Computed values

Si monovacancy near the interface between Si2N2O and Si(001), 0.9 Å from interface 1 into the Si, bonds to 2 N and 2 Si by DFT (r2SCAN) (remark: one site in one model; a nearby site is lower; a lower state of another sort isn't counted; includes a wider rearrangement of the stack; the carrier is trapped on other atoms nearby; its rebonding leaves an atom further out short of a bond; the same calculation in HSE06 missed its lab check) -> effective correlation energy U_eff at charge state +1 0.34 eV, effective correlation energy U_eff at charge state 0 0.47 eV, effective correlation energy U_eff at charge state -1 0.25 eV
dissociation of adsorbed CH3CCH into CH3CC* and H* on Al-terminated ZrAl3(110) (D0₂₃ structure) by RPBE//rev-vdW-DF2 -> ETS − EIS, with the adsorbed reactant as initial state 1.73 eV, ETS − E(gas-phase reactant) 0.24 eV
clean β-Ga2O3(010) slab, Si atom (in SiH3; bonded to 3 H, and to O of the surface) of reacted SiH4 (split into SiH3 (on O) and H (on Ga)), surface coverage 0.73 nm⁻² by r2SCAN on r2SCAN+rVV10 geometries (remark: the surface is metastable, as it has a lower form; other products may be lower) -> ground-state Bader charge of Si 2.76 e, atoms-in-molecules (AIM) charge on Si with the core vacancy present and its charge counted 2.16 e, increase in the adsorbate's Bader electron population with the core hole (an overestimate of the charge transfer) 0.34
V2AlC (P6_3/mmc, #194), Mn+1AXn (MAX) phase, pulled along [2-1-10], remaining stress components fully relaxed by DFT (r2SCAN) (remark: run without spin, though a magnetic state lies lower at the highest stress) -> true stress at 15% elongation 29.7 GPa, true stress at 17.5% elongation 31.8 GPa
bare W(110), band of the rock of CH3 bonded to Si and W (the lower in wavenumber of 2 such; 3 modes per cell) at the reacting site after the step SiMe3(NMe2) → SiMe3* + NMe2*, 1.1 nm² cell by r2SCAN+rVV10 (remark: such values missed their lab check in r2SCAN+rVV10; the product may have lower forms) -> harmonic vibrational frequency of the band's lowest mode 718 cm-1, upper end of the band's harmonic frequency range 769 cm-1
MgO, Ni substituting for Mg (NiMg), energetically preferred configuration in each charge state by hybrid DFT (HSE06) (remark: the supercell may bias an open shell's anisotropy; not checked against measurements) -> formation energy change ΔE_form of the defect in charge state 0 for a -1.5% hydrostatic change in cell volume -8 meV, formation energy change ΔE_form of the defect in charge state 0 for a +1.5% hydrostatic change in cell volume 9 meV, E_f(ε) − E_f(0) for charge state q = 0, biaxial strain ε = -2% in the (001) plane, most favorable orientation -14 meV, E_f(ε) − E_f(0) for charge state q = 0, biaxial strain ε = +2% in the (001) plane, most favorable orientation 17 meV, ΔE_form (-1% strain, uniaxial stress ∥ [110], q = 0, most stable orientation) -4 meV, ΔE_form (+1% strain, uniaxial stress ∥ [110], q = 0, most stable orientation) 4 meV
zinc-blende GaAs (F-43m), C on As's site next to a vacancy of As, charge +1, spin 1/2, about Cs symmetry, nucleus: Ga with 4 As at 2.45 to 2.47 Å, 3.99 Å from the atom with the most spin by hybrid DFT (HSE06) (remark: this charge is never the stable one; the isotropic part lacks core polarization) -> ⁶⁹Ga principal hyperfine coupling constant (smallest in magnitude) 42.6 MHz, intermediate-magnitude principal value of the ⁶⁹Ga hyperfine tensor 43.6 MHz, principal value of A(⁶⁹Ga) with the greatest magnitude 55.1 MHz
second intermediate in the aqueous cleavage of the Ge-Si bond of Ge(OH)3-SiH3 (a cluster model of SiGe) by water (helped by NH3), 3 further explicit waters, etchant at 1 mol/L, associative path; at this point: with the bond broken and a new group on the center by B3LYP-D4/C-PCM -> Ge–Si distance to the leaving group 4.255 angstrom
AlN, H interstitial defect next to Mg substituting for Al (H_i–Mg_Al), spin magnetic moments of 1 and 0 μB in charge states +1 and 0, respectively by hybrid DFT (HSE06) -> generalised configuration coordinate offset ΔQ between the +1 and 0 charge states 1.15 amu^½ Å, largest single-atom relaxation between charge states +1 and 0 0.13 angstrom
monoclinic ZrO2 (P2_1/c, #14), vacancy on the O sublattice next to Mg substituting for Zr (VO–MgZr), charge +1, spin 1/2, on the O site with 3 Zr at a mean 2.09 Å, about C1 symmetry, nucleus: Zr with 7 O at 2.03 to 2.27 Å, 2.21 Å from the atom with the most spin by hybrid DFT (HSE06) (remark: this charge is never the stable one) -> CQ(⁹¹Zr) 22.0 MHz, quadrupolar asymmetry parameter ηQ 0.88, integrated spin magnetization in the atom's Voronoi volume -0.010 electrons, net s-electron spin within the atom's projector augmented-wave sphere -0.002 electrons, p contribution to the site's PAW-sphere spin magnetisation -0.001 electrons, d-projected spin magnetization within the atom's PAW sphere -0.008 electrons
reaction Al(iPr-amd)I* → AlI* + iPr-amd* on Al-terminated Ni2Al3(10-11), iPr-amd: N,N'-diisopropylacetamidinate by RPBE//rev-vdW-DF2 (remark: this method puts whole depositions too far uphill) -> reaction energy with each species adsorbed separately -0.98 eV
the gas-phase ligand exchange Ir(acac)(CO)2 + GeH4 → IrH(CO)2 + GeH3OC(CH3)(CHC(CH3)(O)), acac: acetylacetonate by ωB97X-D3(BJ) -> Ir–O bond distance (reacting bond, first reactant) 2.04 angstrom, Mayer bond order of the first reactant's reacting iridium–oxygen bond 0.94, q_Hirshfeld(Ir) in the first reactant 0.09 e, length of the reacting Ge–H bond in the second reactant 1.53 angstrom, Mayer bond order (MBO) of the reactive Ge–H bond in the second reactant 0.96, germanium partial charge in reactant 2 (Hirshfeld scheme) 0.24 e
amorphous In-Ga-Zn-O (In:Ga:Zn = 2:1:2), O atom (bonded to 2 In and 2 Ga; 2.84 Å from the defect) at an O vacancy holding two H (charge 0; as two H on metals; the missing O was bonded to 2 In and 1 Zn; nearest metals Zn at 2.0 Å, In at 2.1 Å, Zn at 2.9 Å, In at 3.1 Å and Zn at 3.4 Å) by DFT (r2SCAN) (remark: such values missed their lab check; a learned potential made the glass; includes a lasting rearrangement of the glass) -> C_Q(¹⁷O) 2.11 MHz, ηQ 0.80
the aqueous cleavage of the Si-O bond of Si(OH)2F-OH by HF with H3PO4, 3 further explicit waters, etchant at 1 mol/L, its parts already together, associative path by r2SCAN-D4/SMD//B3LYP-D4 (remark: this method missed its lab check) -> largest free energy barrier at 25 °C measured from the reactants or any preceding minimum 32.4 kJ/mol, log10 of the pseudo-first-order Eyring rate constant per bond in s⁻¹ at 25 °C and 1 mol/L preassociated etchant 7.1
TiN (Fm-3m, #225), close-packed B-type step (triangular microfacet) on the Ti-terminated (111) surface, unreconstructed single-layer step, vicinal (553) surface, terrace width 11.2 Å, second most stable edge termination in PBEsol at mid-range chemical potentials, lowest-coordinated atom Ti (CN 2), deficit of 0.33 N atoms per period relative to bulk and terraces by DFT (PBEsol) -> E_step(unrelaxed) − E_step(relaxed) per step period 172 meV, number of extra broken bonds per step period relative to the terraces (2.53 Å cutoff) 2, periodicity L along the step direction 2.98 angstrom, step height 2.43 angstrom
α-quartz SiO2, Ga substituting for Si next to B substituting for Si (GaSi–BSi), energetically preferred configuration in each charge state by DD-r2SCAN (remark: not checked against measurements) -> charge-state -1 relaxation volume, Fermi level pinned to the valence band edge -2.4 Å³, V_rel (q = -1, EF = CBM) -23.0 Å³
O-vacancy defect near the interface between HfO2 and Ge(001), 0.2 Å into the amorphous HfO2 from interface 2, the lower (001) face of Ge against HfO2, at a site bonded to 2 Ge + 1 Hf by hybrid DFT (HSE06) (remark: one site in one model; includes a wider rearrangement of the stack; this method missed its lab check) -> effective correlation energy U_eff at charge state -1 -0.75 eV
beta-Si3N4, H interstitial defect next to Al substituting for Si (H_i–Al_Si), M_tot = 0 μ_B at q = 0, M_tot = 1 μ_B at q = -1, metastable state at q = -1 by DFT (r2SCAN) (remark: one charge is never the lowest (negative U); one charge would lose its carrier to a band) -> generalised configuration coordinate offset ΔQ between the 0 and -1 charge states 2.03 amu^½ Å, largest single-atom relaxation between charge states 0 and -1 0.19 angstrom
transfer of one iodine atom from CH3CH2I* to the surface, leaving C2H5*, on Mo(110) initially covered with 2.3 Cp rings/nm², cell cross-section 1.75 nm^2 by RPBE//rev-vdW-DF2 (remark: not checked against measurements) -> reaction energy with each species adsorbed separately -1.42 eV
monolayer ZrSe2 on a polar monolayer of CuBiP2Se6, √3×√3 on 1×1 cells, rotated by 30°, the polar layer strained to fit, the polar layer's dipole away from ZrSe2, which lies on its side without the Cu by r2SCAN+rVV10 (remark: not checked against measurements) -> interlayer BE 16.72 meV/Å², distance from the top atomic plane of the lower layer to the bottom atomic plane of the upper layer 3.170 angstrom, electrostatic potential jump across the slab, top minus bottom vacuum -0.391 V, interfacial electron transfer from the polar layer to the ZrSe2 layer 2.61 ×10¹² cm⁻²
Re (P6_3/mmc, #194), suspended (0001)-oriented film, 1.12 nm in thickness,, number of atomic layers N = 5 by PBEsol on rescaled r2SCAN geometries -> density of states at the Fermi level 0.813 states/(eV atom)
the sublimation Ti2(C7H12N3)4(NtBu)2(s) → Ti2(C7H12N3)4(NtBu)2(g) (C7H12N3 has SMILES C1CN=C2[N-]CCCN2C1), molecular crystal, space group Pbca, 4 formula units per primitive cell by PBE0-D4//rev-vdW-DF2 (remark: the same calculation in rev-vdW-DF2 missed its lab check on differences between like compounds) -> energy of sublimation in the static-lattice approximation 184.6 kJ/mol, enthalpy of sublimation at 298 K, estimated as the static sublimation energy minus 2RT 179.6 kJ/mol, DFT-D4 dispersion term in the electronic sublimation energy 213.6 kJ/mol
(0001)-oriented α-Al2O3 with its surface hydroxylated to 15.3 bridging OH per nm², intact adsorbed EtCOOH, surface coverage 0.73 nm⁻² by r2SCAN on r2SCAN+rVV10 geometries -> adsorbate-induced vacuum level shift relative to the adsorbate-free surface 0.00 eV
solid Mn(C7H11)(PMe3)(CO)2 (C7H11 has SMILES C=C(C)[CH-]C(=C)C), molecular crystal, space group Pnma, Z = 4 by r2SCAN+rVV10//rev-vdW-DF2 (remark: the same calculation in rev-vdW-DF2 missed its lab check on differences between like compounds; melting and decomposition are ignored; a very soft mode may overstate the entropy and pressure) -> log10(p_vap/Pa) at 25 °C -2.7, log10(p_vap/Pa) at 50 °C -1.2, log10(p_vap/Pa) at 100 °C 1.2, log10(p_vap/Pa) at 150 °C 3.1, T_sub at a vapor pressure of 1 Torr 396 K
hafnium interstitial in amorphous MoN, relaxed from the largest voids, site-averaged by DFT (r2SCAN) (remark: a learned potential made the glass) -> QTAIM charge of Hf at the equilibrium position 2.18 e, Bader volume of Hf at its equilibrium site 10.9 Å³, on-site magnetic moment of hafnium in its relaxed configuration 0 μB, separation of the hafnium atom from its closest neighbor in the relaxed state 2.07 angstrom
Ru_Cu substitutional defect at the θ-CuAl2 (211) twin interface, solute coverage 1.36 atoms/nm² by DFT (r2SCAN) (remark: may include another fault beside the boundary) -> shortest ruthenium-aluminum distance 2.45 angstrom, shortest ruthenium-copper distance 2.52 angstrom, Bader partial charge on the Ru solute -4.39 e, grain boundary expansion relative to the clean boundary, measured along the boundary normal 0.03 angstrom
amorphous In-Zn-O with In:Zn = 1:1, In atom (neighbours O at 2.04, 2.04, 2.10, 2.20 and 2.59 Å; nearest metal Zn at 3.00 Å; 2.74 Å from the defect) at an O vacancy (charge +2; the missing O was bonded to 4 In; nearest metals In at 2.6 Å, In at 2.7 Å, In at 2.7 Å, In at 2.8 Å and Zn at 3.4 Å) by r2SCAN ΔSCF (remark: not checked against measurements; a learned potential made the glass; includes a lasting rearrangement of the glass; without the cell's charged background, about 0.2 eV higher per unit of positive charge) -> In 3d core-level binding energy shift relative to the In average in the defect-free film 0.48 eV
reactant complex of the gas-phase protolysis Ti(N(CH3)2)4 + CH3CH(CH3)OH → Ti(CH3CH(CH3)O)(N(CH3)2)3 + HN(CH3)2, singlet spin state by PBE0-D3(BJ)//ωB97X-D3(BJ) (remark: not checked against measurements) -> ΔH(298 K) relative to separated reactants -29.3 kJ/mol
reactant complex of the gas-phase abstraction Hf(N(CH3)2)3Cp + OH → Hf(CH3NCH2)(N(CH3)2)2Cp + H2O, S = 1/2 by ωB97X-D3(BJ) -> d(C–H) for the bond broken by the reaction 1.10 angstrom, C-H Mayer bond order (bond broken by the reaction) 0.94, O-H bond distance (bond that forms during the reaction) 2.30 angstrom, O-H MBO (bond formed on reaction) 0.00
Ru(acac)2(CO)2* -> Ru(acac)2(CO)* + CO* on Ru(0001), Zn precoverage 15.7 per nm², 1.59 nm² cell, acac: acetylacetonate by rev-vdW-DF2 (remark: this method missed its lab check on clean surfaces' barriers; it binds differently on the clean surface) -> change in transition-state energy from the clean surface, with both energies relative to the gas 4.03 eV
AlSb (space group F-43m) doped with 2.7×10²⁰ cm⁻³ C occupying 1.56% of the Al sublattice, ordered neutral dopants, r2SCAN+rVV10 lattice parameters of the pristine host, spin-orbit coupling neglected by TASK on r2SCAN geometries (remark: not checked against measurements) -> mag. moment/dopant 0.87 μB, local spin moment m_C 0.12 μB, magnetic moment on the nearest neighbors of C 0.27 μB
amorphous In-Ga-O with In:Ga = 2:1, O atom (bonded to 3 In at 2.07 to 2.12 Å), defect-free, melt-quenched sample 3 by r2SCAN with semicore states (remark: such values missed their lab check; a learned potential made the glass) -> C_Q(¹⁷O) 6.30 MHz